- gas-phase ion-pair formation e⁻ + AsMe2(OSiMe3) → AsMe2⁺ + OSiMe3⁻ + e⁻: B2GP-PLYP-D3(BJ)//ωB97X-D3(BJ) (remark: not checked against measurements) thermochemical threshold at 0 K 8.70 eV
- one vanadium atom on free-standing monolayer 1H-MoTe2 with one molybdenum vacancy: rev-vdW-DF2 on r2SCAN+rVV10 geometries (remark: not checked against measurements; leaving the opening costs more) out-of-plane migration barrier through the layer, starting at the deepest site 6.53 eV
- intermetallic CuZn in Pm-3m, No. 221, fully relaxed (110)[1-11] shear deformation: r²SCAN shear modulus G at small strain 11.8 GPa
- SiH3Cl* → SiH2Cl* + H* over Ni/Si-terminated NiSi(111) carrying 1.9 dmap/nm², 1.54 nm² cell, dmap: 1-dimethylamino-2-propoxide: optB88-vdW//rev-vdW-DF2 (remark: the same calculation in rev-vdW-DF2 missed its lab check on clean surfaces' barriers; the layer has a lower arrangement that the search missed; it binds differently on the clean surface; the clean surface's cell may differ in width; the clean surface's value is doubtful) transition-state energy relative to that on the clean surface, both referenced to the gas phase -0.36 eV
- an O vacancy near the interface of HfO2 on In-terminated InP(001), 2.1 Å into the amorphous HfO2 from interface 1, the upper cation-terminated (001) face of InP against HfO2, at a site bonded to 3 Hf: TASK (remark: one site in one model; a metastable level in HSE06; includes a wider rearrangement of the stack; the carrier is trapped on other atoms nearby; not converged with the cell's size; the same calculation in HSE06 missed its lab check) (+1/0) charge transition level above the VBM of InP 0.74 eV
- surface step (CH3)2NNH2* → N(CH3)2* + NH2* on Ir (111) precovered by 1.9 (EtCp) per nm², lateral cell area: 1.61 nm²: RPBE//rev-vdW-DF2 activation energy (Ea) relative to the adsorbed reactant state 0.37 eV
- clean β-Si3N4(0001) surface, C atom (bonded to H, 2 C and Hf) of intact adsorbed HfCp(NMe2)3, coverage = 0.67/nm2: HSE06 ΔSCF on r2SCAN+rVV10 geometries (remark: not checked against measurements; the surface is metastable, as it has a lower form; partly dissociated, with a bond stretched by over 18%; at best metastable, as a reacted form is lower; less sure, as electrons probably drifted into a level that the hole pulls down) C 1s core-level shift (CLS) referenced to the C atom with H, 2 C and Hf neighbors in an isolated HfCp(NMe2)3 molecule -0.20 eV
- methyl-terminated OSG (SiCOH) with Me/Si = 1.0 (Si22C22O33H66 cell), reaction Si-CH3 + CH3OH → Si-OCH3 + CH4 of one molecule with one Si-CH3 bond, attack on Si bonded to 2 O and 2 C, cleaving one 1.85 Å bond to C that carries 3 H and 1 Si, at 111°, 111° and 112° to that bond, site chosen for low TS energy: rev-vdW-DF2 on r2SCAN+rVV10 geometries (remark: barely checked against measurements; the glass is a bond-switching model; probably about 0.2 eV too low, to judge by coupled cluster on molecules) saddle-point energy (isolated molecule + pristine glass taken as zero) 1.47 eV, activation energy relative to the molecule's lowest-energy state next to the bond 1.73 eV
- wurtzite beryllium monoxide, P replacing Be, q = +1, defect density 1×10²⁰ cm⁻³, RTA at 300 K, without phonon-carrier scattering: HSE06 (partly with r2SCAN force constants) + T-matrix and Boltzmann transport (remark: the same calculation in r2SCAN missed its lab check on dopants that give free carriers; the defect's scattering is probably a little low; from a small supercell, whose images affect the defect strongly) cut-off frequency below which phonon modes account for 50% of the lattice heat conduction 10 THz, phonon mean free path ℓ at which the normalised accumulated κ is 50% 29 nm
- reaction Ta((CH3)3CN)(N(CH3)2)3(NH3)* → Ta((CH3)3CN)(N(CH3)2)3(NH2)* + H* on N-terminated ε-TaN(10-11): harmonic transition-state theory on optB88-vdW//rev-vdW-DF2 (remark: the same calculation in rev-vdW-DF2 missed its lab check on barriers; a pose with a barely broken bond is lower; further bonds break past the saddle) log10 of the forward rate constant in s⁻¹ at 200 °C 10.6, log10 of the forward rate constant in s⁻¹ at 300 °C 11.1, log10 of the forward rate constant in s⁻¹ at 400 °C 11.4
- amorphous multicomponent oxide with In, Ga and Zn cations in a mole ratio of 10:1:1, In atom (bonded to 5 O at 2.02 to 2.18 Å), undefected host, quenched structure no. 5: HSE06 on r2SCAN geometries (remark: such values missed their lab check, which had only other elements; a learned potential made the glass) ¹¹⁵In quadrupolar coupling constant C_Q -168 MHz
- a-GaZnO (Ga:Zn = 1:5), O atom (neighbours Ga at 1.84 Å (which has 3 O), Zn at 1.98 Å (4 O), Zn at 2.01 Å (4 O), Zn at 2.26 Å (5 O); 2.86 Å from the defect) at an O vacancy (charge 0; the missing O was bonded to 2 Ga and 1 Zn; nearest metals Ga at 1.4 Å, Ga at 1.6 Å, Zn at 1.7 Å, Zn at 3.3 Å and Zn at 3.4 Å): r2SCAN with half a core hole (remark: such values missed their lab check; a learned potential made the glass) O K-edge absorption onset shift relative to the same atom without the defect -0.62 eV, centre-of-gravity shift of the O K-edge absorption spectrum with respect to the same atom in the defect-free cell -0.14 eV
- bare Mo(110), band of the N-H stretch of NH bonded to three Mo (one mode per cell) at the reacting site after the step NH2* → NH* + H* (earlier: NH2 is adsorbed alone), 1.1 nm² cell: r2SCAN+rVV10 (remark: such values missed their lab check in r2SCAN+rVV10; the product may have lower forms) wave number (harmonic) 3451 cm^-1, anharmonic frequency (Morse estimate) 3285 cm^-1, harmonic wavenumber with deuterium substituted for hydrogen 2524 cm^-1
- pristine Ru(0001), band of the antisymmetric C-H stretch of CH3 bonded to In (4 modes per cell) at the reacting site after the step InMe3 → InMe2* + Me*, A_cell = 1.0 nm²: rev-vdW-DF2 (remark: the product may have lower forms) mean length of the bonds involved in the stretch 1.100 Å
- ordered In0.25Al0.75As in P-43m, No. 215, Rh replacing Al, atomically ordered alloy: HSE highest stable defect charge state 1 e, lower limit of the stable charge states -2 e
- germanium (100) surface, initially bare with p(2×2) buckled dimers, with 6.3 × 10¹⁴ S atoms/cm² adsorbed, A = 1.28 nm² per surface cell: r2SCAN+rVV10 (remark: a rebuilt layer, which a real surface needn't reach; from a provisional projection) mean ICOHP of the intact Ge–Ge back bonds before modification, for surface Ge bonded to 2 S of the added atoms -5.05 eV, final-state average ICOHP of the unbroken back bonds to Ge of surface Ge atoms having 2 added S neighbours -4.99 eV
- pentatitanium trisilicide in P6_3/mcm, No. 193, Mg replacing Ti, most favorable crystallographically distinct site, rich conditions limited only by the pure elements or spontaneous vacancies, no other intermetallics or compounds included: PBEsol on r2SCAN geometries (remark: not checked against measurements) dissolution energy of Mg from bulk Mg (Ti-rich) 1.43 eV, dissolution energy of Mg from bulk Mg (Si-rich) 0.09 eV
- amorphous In-Ga-Zn oxide (In:Ga:Zn = 2:3:1), O atom (neighbours Ga at 1.80 Å (which has 4 O), Ga at 1.95 Å (5 O), In at 2.14 Å (5 O); 2.65 Å from the defect) at interstitial H (charge -1; as H on metal; nearest metals In at 1.9 Å, In at 1.9 Å, In at 2.8 Å, Ga at 3.0 Å and Ga at 3.1 Å): HSE06 ΔSCF on r2SCAN geometries (remark: not checked against measurements; a learned potential made the glass; usually not the lowest form at this charge; includes a lasting rearrangement of the glass; without the cell's charged background, about 0.2 eV higher per unit of positive charge) core-electron binding energy shift ΔCEBE of O 1s from the O mean in the defect-free film -1.03 eV
- amorphous In-Ga oxide (In:Ga = 1:1), Ga atom (bonded to 5 O; 2.60 Å from the defect) at an O vacancy holding two H (charge +2; as one H on metal and a hydroxyl; the missing O was bonded to 3 Ga; nearest metals Ga at 1.9 Å, Ga at 2.0 Å, Ga at 2.4 Å, In at 3.3 Å and Ga at 3.3 Å): r²SCAN (remark: not checked against measurements; a learned potential made the glass; without the cell's charged background, about 0.2 eV higher per unit of positive charge; with the core hole its sign may differ) Ga 1s BE shift (initial state only) vs. mean Ga BE of the defect-free film 0.18 eV, Ga 1s BE shift (initial state only, same atom, defective minus pristine) 0.42 eV
- amorphous In-Ga-Zn oxide (In:Ga:Zn = 2:1:2), Zn atom (bonded to 4 O; 3.63 Å from the defect) at interstitial H (charge -1; as a hydroxyl; nearest metals Zn at 2.5 Å, In at 2.8 Å, In at 3.0 Å, In at 3.1 Å and Zn at 3.2 Å): r²SCAN (remark: not checked against measurements; a learned potential made the glass; metals trap two of the electrons, and in HSE06 such forms are almost never as stable as charge +1; without the cell's charged background, about 0.2 eV higher per unit of positive charge; with the core hole its sign may differ) Zn 1s BE shift (initial state only) vs. mean Zn BE of the defect-free film -0.08 eV, Zn 1s BE shift (initial state only, same atom, defective minus pristine) -0.05 eV
- interstitial H near the interface of pseudomorphic Al0.25Ga0.75As on GaAs(001), 5.6 Å into the Al0.25Ga0.75As from interface 1, bonded to 1 As + 1 Ga at charge +1, bonded to 1 Al at charge -1: TASK (remark: one site in one model; a metastable level in HSE06; its depth differs with its charge; the same calculation in HSE06 missed its lab check) (0/-1) charge transition level above the VBM of GaAs 0.08 eV
- bare amorphous InGaZnO4, one impact of a neutral 5 eV F atom, incident along the normal, aimed at a point 0.1 Å from the highest In atom, on a line that passes 1.69 Å from O at the top and 0.10 Å from In 1.2 Å below the top, slab at 0 K: r2SCAN molecular dynamics (remark: the total energy wasn't well conserved; one trajectory, not a mean; a learned potential made the glass) maximum recoil energy of any O target atom 1.24 eV, maximum recoil energy of any In target atom 1.96 eV, maximum recoil energy of any Ga target atom 0.22 eV, maximum recoil energy of any Zn target atom 0.08 eV
- ordered Hf0.5Zr0.5O2 in Pc, No. 7, Y replacing Hf neighboring N replacing O, polar orthorhombic phase, Hf and Zr in alternate (001) planes, charge +2, on the O site with 2 Zr at 2.04 to 2.16 Å and 1 Hf at 2.13 Å, atom: Y with 7 O at 2.14 to 2.98 Å, part of the defect: r²SCAN ground-state Bader charge of Y 2.24 e
- gas-phase protolysis Ni(EtCp)2 + N2H4 → Ni(NH2NH)(EtCp) + EtCpH, EtCpH: 1-ethylcyclopentadiene: r2SCAN-D4//ωB97X-D3(BJ) (remark: the same calculation in ωB97M-V missed its lab check on activation energies; the saddle lies below the separated products) activation enthalpy ΔH‡ at 298 K for the singlet pathway from isolated reactants 79.8 kJ mol⁻¹
- densified a-SiO2, reaction Si-O + H2 → Si-H + H-O of one molecule with one Si-O bond, at the saddle point for breaking a typical 1.61 Å bond between the Si under attack (4 O neighbors) and the leaving O (2 Si neighbors, bond angle 142°): r2SCAN+rVV10 (remark: the glass is a bond-switching model) Bader atomic charge Q of the attacked silicon centre 3.20 e, net atomic charge of the leaving O from Bader analysis -1.52 e, net atomic charge of the molecule's attacking H from Bader analysis -0.61 e, q_Bader(transferred H) 0.57 e
- hydrogen-terminated diamond(100) (2×1), a single H on every dimer atom, etch step H(g) → H (on its neighbour C), with the surface's C-C parted (the first reaction of H• near the C-C back bond of (*C)2(*CH)CH), A = 1.01 nm² per surface cell: r2SCAN+rVV10 C-H distance of the newly formed bond in the product 1.09 Å
- a free-standing (-201) film of 6 cation layers cut from θ (C2/m) Al2O3, indexed on a 11.8 × 2.9 × 5.6 Å cell, 2×1 cell, with 2 H2O taken up on each face per 41 Å² cell: one-shot HSE06 on r2SCAN+rVV10 orbitals and geometries (remark: not checked against measurements; sensitive to the arrangement of H; the k-mesh can miss a band edge) E_vac − E_CBM(bulk) averaged over both faces 2.31 eV
- bilayer of GaSe-type GaInTe2 (Te-In-Ga-Te from the bottom) on GaSe-type GaInTe2 (Te-Ga-In-Te from the bottom) in AbbA BaaB stacking, sites labeled bottom to top, uppercase for anions and lowercase for cations: LDA (remark: not checked against measurements) d_int (distance between the layers' facing atomic planes) 3.197 Å, in-plane rigid-layer mode frequency 12.6 cm^-1, rigid-layer compressional mode frequency 23.2 cm^-1
- reaction Ni(acac)2(g) + 21/5 chd(g) → Ni(s) + 21/5 C6H6(g) + 3 C2H4(g) + 4 CO(g) + 26/5 H2(g), acac: acetylacetonate, chd: 1,3-cyclohexadiene: ωB97M-V with measured sublimation enthalpies (remark: this method missed its lab check) enthalpy of reaction at 298 K 3.72 eV
- gas-phase protolysis NbH3Cp2 + HCOOH → NbH2(HCOO)Cp2 + H2: transition-state theory with Eckart tunneling on PBE0-D3(BJ)//ωB97X-D3(BJ) (remark: the same calculation in ωB97M-V missed its lab check on rates) log10 of the high-pressure-limit rate constant (cm³ molecule⁻¹ s⁻¹) at 100 °C -27.4, log10 of the high-pressure-limit rate constant (cm³ molecule⁻¹ s⁻¹) at 200 °C -24.5, log10 of the high-pressure-limit rate constant (cm³ molecule⁻¹ s⁻¹) at 300 °C -22.6, log10 of the high-pressure-limit rate constant (cm³ molecule⁻¹ s⁻¹) at 400 °C -21.2
- 3C-SiC in F-43m, Mg on Si's site, net spin 2 μB at charge 0 and 1 μB at charge -1: HISS (remark: this method missed its lab check) (-/0) thermodynamic transition level above the valence band edge 1.04 eV, (-/0) thermodynamic transition level below the conduction band edge 1.71 eV
- amorphous In-Ga oxide (In:Ga = 3:1), O atom (bonded to 3 In; to 4 In without the defect; 3.12 Å from the defect) at an O vacancy with one H 3.2 Å away (charge -1; as H on metal; the missing O was bonded to 4 In; the metals nearest to the vacant site are In at 1.8 Å, In at 1.8 Å, In at 2.4 Å, In at 3.8 Å and In at 3.8 Å): HSE06 on r2SCAN geometries (remark: such values missed their lab check; a learned potential made the glass; metals trap two of the electrons, and in HSE06 such forms are almost never as stable as charge +1; the sign means little, as η is near 1) ¹⁷O C_Q -4.57 MHz